cubic SrN2O6(111)/hexagonal SrIn2P2(0001) | r2SCAN+rVV10 with HSE06 band edges | ΔE_v (SrN2O6 relative to SrIn2P2) -4.92 eV | ΔE_c (SrN2O6 relative to SrIn2P2) -0.146 eV
cubic LaZn(110) deposited on hexagonal GaN(11-20) | r2SCAN+rVV10 | shortest nearest-neighbour distance across the interface 2.09 Å | interfacial dipole energy -1.24 eV
P-3m1 Ta2C(0001) on Cmcm KCuO2(110) | r2SCAN+rVV10 with HSE06 band edges (remark: this method failed a lab check: a barrier's change between two metals on one substrate) | electron barrier height 0.490 eV | hole barrier height 2.45 eV
orthorhombic Mg3Se2S (space group Cmc2_1) | HSE06 with spin-orbit coupling where it matters, over all directions | electron effective mass m* 0.23 m₀
Fe(110) on rock salt-type KCl(001) | r2SCAN+rVV10 (remark: this method failed a lab check: a work of adhesion's change between two substrates) | work of separation 0.450 J/m2 | metal–substrate work of adhesion W_a (not exceeding 2σ_metal) 0.451 J/m2 | Young contact angle θ_Y 147 degrees
I4/mmm HfH2(101) on Cm ScAl3N4(010) [wurtzite (11-20)] | r2SCAN+rVV10 (remark: this method failed a lab check: work of separation) | work of separation 1.73 J/m2
tetragonal SrPd2P2 (space group I4/mmm) | r2SCAN+rVV10 | crystal density 6.91 g cm⁻³ | energy relative to competing phases -6 meV/atom | cohesive energy (E_coh) 4.51 eV atom⁻¹ | D(E_F) 0.35 per eV per atom
Im-3m W(100) on Pnma TiSi(210) | r2SCAN+rVV10 | work of separation 4.32 J/m2 | shortest nearest-neighbour distance across the interface 2.40 Å | V_CPD 0.0192 eV